Simulation summary

hexagonal BaGaC₃ [P6/mmm, no. 191]; r²SCAN; theoretical electronic band gap: 0.0 eV
orthorhombic Be₂B₂O₅ [Imm2, no. 44]; DD-r2SCANH; theoretical electronic band gap: 9.9 eV
zinc blende Ge₀.₅Si₀.₅; G0W0 with spin-orbit coupling; theoretical electronic band gap: 1.2 eV [lab value: Ge0.5Si0.5 (alloy, amorphous): optical gap = 1.45 eV (film, hydrogenated a-Si,Ge:H, about 50 at.% Ge, glow discharge, Tauc plot)]
orthorhombic Ag₂SiTe₃ [Cmc2₁, no. 36]; HSE; theoretical electronic band gap: 1.3 eV